Simulation summary

Task: estimate the DFT (PBE) result for ordered PbSe0.2Te0.8 in C2/m (remark: without LO-TO splitting).
Answer: highest phonon wavenumber at q = 0 (without LO–TO splitting) 109 cm^-1

Q: What does GFN1-xTB (tight binding) give for GeCSi6 in Cm (remark: doubtful: the cell and its end members may not have kept one structure)?
A: The enthalpy of mixing ΔH_mix from the C2/m end members GeSi3 and CSi3 is -84.61 meV per atom.

Q: What does PBE+D3(BJ) give for corundum-type indium oxide?
A: The calculated bandgap energy is 1.20 eV.
In experiments on In2O3 (R-3c), the band gap is 3.0 eV (corundum type, approximate).

Task: estimate the DFT-LDA result for a Sc atom occupying a Mo lattice site (ScMo) in TiMoSe4 in P-6m2 (1 in 4).
Answer: density of states within about 0.4 eV of the Fermi energy 0.568 states/eV per atom